Q: What does HISS give for interstitial O near the interface of Al2O3 on cation-terminated In0.5Ga0.5As(001) (6.0 Å into the In0.5Ga0.5As from interface 2, the lower cation-terminated (001) face of In0.5Ga0.5As against Al2O3, bonded to 1 As + 1 Ga + 1 In at charge +2, bonded to 2 Ga + 2 In at charge -2) (remark: one site in one model; one charge is only metastable; its depth differs with its charge; the same calculation in HSE06 missed its lab check)?
A: The transition level above valence band of In0.5Ga0.5As (+1/0) is -0.03 eV and the transition level above valence band of In0.5Ga0.5As (0/-2) is 1.33 eV.